First-principles data

* the Σ5 (210)[001] symmetric tilt grain boundary in diamond-cubic Si: HSE06 hybrid DFT (remark: not checked against measurements) separation energy 2.96 J/m²
* Ag (fcc) Σ=3 symmetric tilt GB, GB plane (112), rotation axis [1-10]: RPBE (remark: not checked against measurements; a lower structure may exist; the work of separation may be too high; may depend on the cell's size) separation energy 1.00 J/m²
* Σ43 (335)[1-10] symmetric tilt grain boundary in fcc Al: RPBE (remark: not checked against measurements) separation energy 1.28 J/m²
* Σ3 (11 11 -4)/(1 1 16) ATGB with a [1-10] tilt axis in bcc-W: r2SCAN meta-GGA (remark: not checked against measurements) separation energy 6.16 J/m²
* the (20-23)[1-210] symmetric tilt grain boundary in hcp Ru: r2SCAN meta-GGA (remark: not checked against measurements) separation energy 4.91 J/m²
* [1-10] asymmetric tilt grain boundary Σ11 (77-1)//(-5-57) of fcc copper: r2SCAN meta-GGA (remark: not checked against measurements; a lower structure may exist; the work of separation may be too high; may not be converged; may depend on the cell's size) separation energy 2.88 J/m²
* (32-53) twin plane in WC-type WC: DFT (PBEsol) (remark: not checked against measurements) separation energy 5.19 J/m²
* the (-311) twin boundary in β-Ga2O3: DFT (PBEsol) (remark: not checked against measurements) separation energy 2.34 J/m²
* Σ11 (77-1)/(-5-57)[1-10] asymmetric tilt grain boundary in diamond-cubic Ge: r2SCAN meta-GGA (remark: not checked against measurements; a lower structure may exist; may depend on the cell's size) separation energy 1.93 J/m²
* Σ75 (7-51)[11-2] symmetric tilt grain boundary in fluorite CoSi2: DFT (PBEsol) (remark: not checked against measurements; may include another fault beside the boundary; a lower structure may exist; may depend on the cell's size) separation energy 3.05 J/m²
* Σ5 (001) twist grain boundary in bcc Mo: RPBE (remark: not checked against measurements) separation energy 4.06 J/m²
* Σ11 (110) twist grain boundary in bcc Ta: DFT (PBEsol) (remark: not checked against measurements; the work of separation may be too high) separation energy 4.51 J/m²
* Σ27 (552)[1-10] symmetric tilt grain boundary in fcc Rh: r2SCAN meta-GGA (remark: not checked against measurements) separation energy 3.81 J/m²
* Σ51 (117)[1-10] symmetric tilt grain boundary in diamond-cubic C: HSE06 hybrid DFT (remark: not checked against measurements; a lower structure may exist; may not be converged) separation energy 7.38 J/m²
* Σ9 (221)[1-10] symmetric tilt boundary in fcc Ir: DFT (PBEsol) (remark: not checked against measurements) separation energy 4.71 J/m²
* (31-41) twin in hcp Zr: r2SCAN meta-GGA (remark: not checked against measurements; r2SCAN puts another bulk phase lower; a lower structure may exist; may depend on the cell's size; the boundary is a wide layer) separation energy 3.10 J/m²
* the Σ5 (001) twist grain boundary in rock-salt HfN: RPBE (remark: not checked against measurements; the cut leaves faces that lie above the crystal's plain ones) separation energy 1.03 J/m²
* CsCl-structured RhAl(110) on both sides of 8 C atoms per square nanometre, listed from the bottom up, close-packed rows parallel: DFT (PBEsol) (remark: the same calculation in r2SCAN missed its lab check; an idealized interface) W_sep,min 2.89 J/m²
* (211) twin interface in NiSi (MnP type): RPBE (remark: not checked against measurements) separation energy 2.49 J/m²
* Mo-terminated A15 Mo3Al(001) / 8.2 Cl atoms per nm² / AlMo2-terminated A15 Mo3Al(001) junction, listed from the bottom up, close-packed rows parallel: r2SCAN meta-GGA (remark: this method missed its lab check; an idealized interface; it has moments that may be an artifact; a lower structure may exist) W_sep,min 1.58 J/m²
* the (312) twin boundary in C11b MoSi2: DFT (PBEsol) (remark: not checked against measurements) separation energy 3.08 J/m²
* Σ3 [1-10] asymmetric tilt grain boundary with (77-5)/(-1 -1 11) boundary planes in fcc Au: RPBE (remark: not checked against measurements; the work of separation may be too high; may not be converged) separation energy 0.90 J/m²
* the Σ51 (551)[1-10] symmetric tilt grain boundary in rock-salt TiN: DFT (PBEsol) (remark: not checked against measurements) separation energy 2.90 J/m²
* C54 TiSi2(001) homojunction with 11.9 C at./nm² at the interface, listed from the bottom up, close-packed rows parallel, with a the shortest axis and c the longest: DFT (PBEsol) (remark: the same calculation in r2SCAN missed its lab check; an idealized interface; the parted faces rebuild; a lower structure may exist) W_sep,min 3.07 J/m²